Calculated properties

When the gas-phase electron-impact dissociative ionization MoCl3Br + e⁻ → Cl⁺ + MoCl2Br + 2e⁻ is calculated with PBE0-D3(BJ)//ωB97X-D3(BJ) (remark: not checked against measurements), the thermochemical threshold energy at 0 K is 16.42 eV.
We ran CCSD(T)//ωB97X-D3(BJ) on e + SnHF2 → H + SnF2+ + 2e (dissociative ionization, gas phase) (remark: not checked against measurements) and found that its thermochemical threshold energy at 0 K is 11.93 eV.
When the gas-phase ion-pair formation e⁻ + GeHBr2 → GeHBr⁺ + Br⁻ + e⁻ is calculated with CCSD(T)//ωB97X-D3(BJ) (remark: not checked against measurements), the thermochemical threshold energy at 0 K is 7.93 eV.
We ran B2GP-PLYP-D3(BJ)//ωB97X-D3(BJ) on the gas-phase ion-pair formation e⁻ + IrH(chd) → IrH⁻ + chd⁺ + e⁻ (chd: 1,3-cyclohexadiene) (remark: not checked against measurements; spin-contaminated) and found that its thermochemical threshold energy at 0 K is 10.19 eV.
We ran r2SCAN-D4//ωB97X-D3(BJ) on WCl5⁻ formation through loss of neutral H2O in DEA to gaseous WCl5(OH2) (remark: not checked against measurements) and found that its thermochemical threshold energy at 0 K is -2.49 eV.
We ran CCSD(T)//ωB97X-D3(BJ) on the gas-phase dissociative electron attachment e⁻ + C6H5Cl → C6H4Cl (SMILES Clc1[c]cccc1) + H⁻ (parent molecule: chlorobenzene) (remark: not checked against measurements) and found that its thermochemical threshold energy at 0 K is 4.16 eV.
When the gas-phase ion-pair formation e⁻ + MeNO2 → CH2NO2⁺ (rearranged) + H⁻ + e⁻ (parent molecule: nitromethane) is calculated with B2GP-PLYP-D3(BJ)//ωB97X-D3(BJ) (remark: not checked against measurements), the thermochemical threshold energy at 0 K is 13.00 eV.
When the gas-phase dissociative electron attachment e⁻ + iPrOH → iPr⁻ + OH (parent molecule: isopropanol) is calculated with CCSD(T)//ωB97X-D3(BJ) (remark: not checked against measurements), the thermochemical threshold energy at 0 K is 4.25 eV.
When the gas-phase dissociative ionization e⁻ + SiH3(nPr) → SiH2(nPr) + H⁺ + 2 e⁻ is calculated with r2SCAN-D4//ωB97X-D3(BJ) (remark: not checked against measurements), the thermochemical threshold energy at 0 K is 17.34 eV.
We ran r2SCAN-D4//ωB97X-D3(BJ) on the gas-phase dissociative ionization e⁻ + HfCl3(StBu) → HfCl3⁺ + StBu + 2 e⁻ (remark: not checked against measurements) and found that its thermochemical threshold energy at 0 K is 11.68 eV.
We ran B2GP-PLYP-D3(BJ)//ωB97X-D3(BJ) on the gas-phase dissociative electron attachment e⁻ + Ge(NMe2)2 → Ge(NMe2)⁻ + NMe2 (remark: not checked against measurements; a ground state's spin is unsure) and found that its thermochemical threshold energy at 0 K is 2.68 eV.
We ran PBE0-D3(BJ)//ωB97X-D3(BJ) on the gas-phase dissociative ionization e⁻ + Hf(NMe2)2 → Hf(NMe2) + NMe2⁺ + 2 e⁻ (remark: not checked against measurements; a ground state's spin is unsure; the ion is taken intact, though it has a lower isomer) and found that its thermochemical threshold energy at 0 K is 12.50 eV.
We ran r2SCAN-D4//ωB97X-D3(BJ) on the gas-phase reaction of Se(NH2) with a free electron to produce Se and the NH2⁻ anion (remark: not checked against measurements) and found that its thermochemical threshold energy at 0 K is 2.20 eV.
We ran PBE0-D3(BJ)//ωB97X-D3(BJ) on the gas-phase ion-pair formation e⁻ + Ge(O)Me2 → Ge(O)Me⁻ + CH3⁺ + e⁻ (remark: not checked against measurements) and found that its thermochemical threshold energy at 0 K is 10.83 eV.
When the gas-phase dissociative electron attachment e⁻ + MgH(NMe2) → Mg(NMe2)⁻ + H is calculated with r2SCAN-D4//ωB97X-D3(BJ) (remark: not checked against measurements), the thermochemical threshold energy at 0 K is 1.75 eV.
When the gas-phase ion-pair formation e⁻ + SeH(OtBu) → SeH⁻ + OtBu⁺ (rearranged) + e⁻ is calculated with B2GP-PLYP-D3(BJ)//ωB97X-D3(BJ) (remark: not checked against measurements), the thermochemical threshold energy at 0 K is 5.97 eV.
We ran PBE0-D3(BJ)//ωB97X-D3(BJ) on gas-phase negative ion formation via e⁻ + SiFCl2 → SiCl2 + F⁻ (remark: not checked against measurements) and found that its thermochemical threshold energy at 0 K is 1.41 eV.
We ran B2GP-PLYP-D3(BJ)//ωB97X-D3(BJ) on the gas-phase electron-impact dissociative ionization CH2Cl + e⁻ → H⁺ + CHCl + 2e⁻ (remark: not checked against measurements; a ground state's spin is unsure) and found that its thermochemical threshold energy at 0 K is 17.96 eV.
We ran PBE0-D3(BJ)//ωB97X-D3(BJ) on the gas-phase dissociative ionization e⁻ + In(NMe2)3 → In(NMe2)2 + NMe2⁺ + 2 e⁻ (remark: not checked against measurements; a ground state's spin is unsure; the ion is taken intact, though it has a lower isomer) and found that its thermochemical threshold energy at 0 K is 10.82 eV.
We ran PBE0-D3(BJ)//ωB97X-D3(BJ) on the gas-phase dissociative ionization e⁻ + disilazane → SiH3NHSiH2⁺ + H + 2 e⁻ (remark: not checked against measurements) and found that its thermochemical threshold energy at 0 K is 10.37 eV.
We ran CCSD(T)//ωB97X-D3(BJ) on dissociative electron attachment to gas-phase SiClBrI2 yielding SiClBrI⁻ + I (remark: not checked against measurements) and found that its thermochemical threshold energy at 0 K is -0.22 eV.
We ran B2GP-PLYP-D3(BJ)//ωB97X-D3(BJ) on the gas-phase dissociative electron attachment e⁻ + PtHMe3 → PtHMe2⁻ + CH3 (remark: not checked against measurements) and found that its thermochemical threshold energy at 0 K is -0.18 eV.
When MoBr2⁻ formation through loss of neutral CO in DEA to gaseous MoBr2(CO) is calculated with B2GP-PLYP-D3(BJ)//ωB97X-D3(BJ) (remark: not checked against measurements), the thermochemical threshold energy at 0 K is -1.44 eV.
When the Cl⁻ + SnCl3(NH3)⁺ ion-pair channel of gas-phase SnCl4(NH3) under electron impact is calculated with r2SCAN-D4//ωB97X-D3(BJ) (remark: not checked against measurements), the thermochemical threshold energy at 0 K is 6.90 eV.
When the gas-phase dissociative ionization e⁻ + In(NHMe)3 → In(NHMe)2 + NHMe⁺ (rearranged) + 2 e⁻ is calculated with ωB97M-V//ωB97X-D3(BJ) (remark: not checked against measurements), the thermochemical threshold energy at 0 K is 8.64 eV.
When the gas-phase dissociative ionization e⁻ + Ir(C5Me5)(CO) → Ir(C5Me5) + CO⁺ + 2 e⁻ is calculated with PBE0-D3(BJ)//ωB97X-D3(BJ) (remark: not checked against measurements; a ground state's spin is unsure), the thermochemical threshold energy at 0 K is 17.09 eV.
When gas-phase negative ion formation via e⁻ + SiHF2I → SiF2I + H⁻ is calculated with CCSD(T)//ωB97X-D3(BJ) (remark: not checked against measurements), the thermochemical threshold energy at 0 K is 3.27 eV.
When e + NH2I → I + NH2+ + 2e (dissociative ionization, gas phase) is calculated with PBE0-D3(BJ)//ωB97X-D3(BJ) (remark: not checked against measurements), the thermochemical threshold energy at 0 K is 12.90 eV.
We ran PBE0-D3(BJ)//ωB97X-D3(BJ) on e + Ir(O)H → H + IrO+ + 2e (dissociative ionization, gas phase) (remark: not checked against measurements) and found that its thermochemical threshold energy at 0 K is 12.28 eV.
We ran PBE0-D3(BJ)//ωB97X-D3(BJ) on the gas-phase electron-impact dissociative ionization CHClI2 + e⁻ → Cl⁺ + CHI2 + 2e⁻ and found that its thermochemical threshold energy at 0 K is 16.03 eV.
When the gas-phase dissociative ionization e⁻ + nPrSH → CH2CH2SH + CH3⁺ + 2 e⁻ (parent molecule: 1-propanethiol) is calculated with PBE0-D3(BJ)//ωB97X-D3(BJ) (remark: not checked against measurements), the thermochemical threshold energy at 0 K is 13.64 eV.
We ran ωB97M-V//ωB97X-D3(BJ) on the gas-phase dissociative ionization e⁻ + In(MeCp)Me → InMe + MeCp⁺ + 2 e⁻ (remark: not checked against measurements; a ground state's spin is unsure) and found that its thermochemical threshold energy at 0 K is 9.08 eV.